Calculated properties

A Ru-for-Al substitution (Ru_Al) in w-AlN (charge -2, spin 3/2, about C3v symmetry, nucleus: N with 4 Al at 1.88 to 1.90 Å, 3.35 Å from the atom with the most spin) was studied in r²SCAN on HSE06 geometries, where its CQ(¹⁴N) equals -0.09 MHz and its net unpaired spin inside the atomic Voronoi polyhedron equals 0.015 electrons.
An N atom (bonded to 3 Si at 1.73 to 1.75 Å; 2.7 Å from the defect's centre; 0.3 Å into the amorphous SiO2 from the interface) at a regular Si-Si bond with added O (charge 0; 1.1 Å into the Si from the interface) in a stack of N-incorporated SiO2 on Si(001) was studied in r²SCAN ΔSCF on HSE06 geometries (remark: atoms' shifts narrowly missed their lab check; one small model of the interface), where its XPS binding-energy shift of N 1s from the same atom's defect-free value equals -0.03 eV.
the gas-phase ligand exchange SiH2I2 + SnCl4 → SiHClI2 + SnHCl3 was studied in PBE0-D3(BJ)//ωB97X-D3(BJ) (remark: not checked against measurements), where its ΔrH(298 K) equals -19.9 kJ mol⁻¹.
A vacancy–Sr defect pair (V_O–Sr_Zr) in baddeleyite (ZrO2) (charge -1, spin 1/2, on the O site with 3 Zr at a mean 2.09 Å, about C1 symmetry, nucleus: Zr with 6 O at 2.00 to 2.28 Å, 3.59 Å from the atom with the most spin) was studied in r²SCAN on HSE06 geometries (remark: hardly checked against measurements for such a metal; much of the isotropic part may be the PAW potential's error; the isotropic part is numerically unsure by about 3 MHz; the orbital term is left out, and may be large; the isotropic part lacks core polarization; in a test radical the isotropic part was over 25% off the all-electron value), where its a_iso(⁹¹Zr) equals -65.3 MHz.